Ba₂LaSbO₆ (space group R-3) by r2SCAN → highest directional κ_L at 300 K (r2SCAN) 1.19 W m-1 K-1
Lu₂ZrO₅ (space group C2/c), temperature: 300 by r2SCAN → highest directional κ_L at 300 K (r2SCAN) 6.01 W m-1 K-1, lattice contribution to the thermal conductivity at 300 K (directional average, single isotope per element, r2SCAN + BTE) 5.68 W m-1 K-1, fractional four-phonon contribution to the inverse lifetime of heat-carrying phonons at 300 K from Boltzmann transport theory at the r2SCAN level 4.7 %, phonon MFP at 50% of cumulative κ_L at 300 K from the Boltzmann transport equation with r2SCAN 49.2 nm, r2SCAN phonon thermal conductivity in the a direction at 300 K from Boltzmann transport theory 5.79 W m-1 K-1, BTE-calculated b-direction phonon thermal conductivity κ_ph at 300 K in r2SCAN 5.63 W m-1 K-1
tribarium silicate (Ba₃SiO₅) (space group I4/mcm) by r2SCAN → highest directional κ_L at 300 K (r2SCAN) 1.41 W m-1 K-1
BaSrCeZrO₆ (space group P2₁), temperature: 300 by r2SCAN → highest directional κ_L at 300 K (r2SCAN) 2.02 W m-1 K-1, lattice contribution to the thermal conductivity at 300 K (directional average, single isotope per element, r2SCAN + BTE) 2.00 W m-1 K-1, fractional four-phonon contribution to the inverse lifetime of heat-carrying phonons at 300 K from Boltzmann transport theory at the r2SCAN level 12.6 %, phonon MFP at 50% of cumulative κ_L at 300 K from the Boltzmann transport equation with r2SCAN 27.9 nm, r2SCAN phonon thermal conductivity in the a direction at 300 K from Boltzmann transport theory 1.99 W m-1 K-1, BTE-calculated b-direction phonon thermal conductivity κ_ph at 300 K in r2SCAN 2.01 W m-1 K-1